Simulation summary

When BaB6 (Pm-3m) is measured, the work function is 3.5 eV (effective Richardson value, thermionic emission).
Task: estimate the vdW-DF3-opt1 result for the (110) surface of BaB6 (Pm-3m) (15.0 Å film).
Answer: work function 4.80 eV

Task: estimate the vdW-DF-cx result for a Hf-for-Ru substitution in SrRuO₃ (SRO) (I4/mcm) (1 in every 8 substituted) (remark: doubtful: it includes the strain energy of another functional's geometry).
Answer: substitutional energy -7.95 eV